tetragonal V2Se5 in I4/mmm, tetragonal, at 1.5 GPa by DFT-PBE => lattice constant a 6.461 Å, c lattice constant 11.30 Å, volumetric mass density 3.498 g cm⁻³, avg. NN distance r_NN 2.311 Å, mean bond length between the Se site and its 2 nearest neighbours 2.334 Å